{"formula": "bare alpha-Al2O3 (0001)", "case": "surface Al atom (bonded to 6 O; 0.7 Å below the adsorbate-free surface's top heavy atom) beside the adsorbed product of the step Hf(NEtMe)4 → Hf(NEtMe)3* + NEtMe*, adsorption density 0.73 nm⁻²", "xc": "r²SCAN ΔSCF on r²SCAN+rVV10 geometries", "remark": "its lab check passed, but had no case like this; the product may have lower forms", "Al 2p3/2 chemical shift referenced to the substrate's own Al 2p3/2 line [eV]": -0.12, "initial-state contribution to the substrate-referenced aluminum 2p3/2 binding-energy shift [eV]": -0.18, "screening component of the substrate-referenced aluminum 2p3/2 binding-energy shift [eV]": 0.06}